First-principles data

Within DFT (r2SCAN), TiZr3Pb4O12 (Pm) is found to have a conduction-band effective mass along c of 0.86 m0, an electron effective mass along b of 4.8 m0 and an electron effective mass along the a axis of 16 m0. rhabdophane-type YPO4 was studied in DFT (r2SCAN), where its magnitude of e²qQ/h at the O site equals 4.57 MHz and its highest nuclear quadrupole resonance frequency of oxygen equals 1.34 MHz. Within DFT (r2SCAN), BaAg2F8 (I422) is found to have a density ρ of 4.32 g/cm^3. C18H12ClCu2N4O2 (Ama2) was studied in r2SCAN+rVV10, where its E_f equals -0.1 eV per atom. MoAg3I2Cl6 (C2/m) was studied in hybrid DFT (HSE06), where its largest sphere-integrated Mo moment magnitude equals 1.26 Bohr magnetons and its largest sphere-integrated I moment magnitude equals 0.11 Bohr magnetons. Within DFT (r2SCAN), Ru2CaSiAs (I4mm) is found to have a CIELAB lightness L* of 74, a redness (a*) of -3, a b* (CIELAB color) of 11 and a chroma C* of 11. Within DFT (r2SCAN), Sn2Ti4CN (P-3m1) is found to have a Fermi-level DOS projected onto Ti 3d orbitals (per eV per Ti atom) of 0.95, a Fermi-level DOS projected onto Sn 5s orbitals (per eV per Sn atom) of 0.031, a Fermi-level DOS projected onto Sn 5p orbitals (per eV per Sn atom) of 0.23, a Fermi-level DOS projected onto C 2p orbitals (per eV per C atom) of 0.044 and a Fermi-level DOS projected onto N 2p orbitals (per eV per N atom) of 0.068. Be2(BO3)Cl (R-3c) was studied in DFT (r2SCAN), where its magnitude of e²qQ/h at the B site equals 2.54 MHz, its highest nuclear quadrupole resonance frequency of boron equals 1.27 MHz, its O-site V_zz equals 6.27 ×10²¹ V/m², its electric field gradient asymmetry η at the oxygen nucleus equals 0.75, its magnitude of e²qQ/h at the O site equals 3.88 MHz and its highest nuclear quadrupole resonance frequency of oxygen equals 1.07 MHz.